4H-silicon carbide, N atom occupying a C lattice site paired with a Si vacancy defect, 4H polytype, charge -2, spin 1/2, on the hexagonal site of C and the quasi-cubic site of Si, about C1 symmetry, nucleus: C with 4 Si at 1.87 to 1.90 Å, 2.91 Å from the atom with the most spin | HSE06 hybrid DFT | isotropic ¹³C hyperfine coupling a: 17.4 MHz | axial ¹³C hyperfine coupling b (A∥ = a + 2b): 4.21 MHz | net spin on the atom (in its Voronoi cell): 0.038 electrons | net s spin on the atom (in its PAW sphere): 0.003 electrons | net p spin on the atom (in its PAW sphere): 0.021 electrons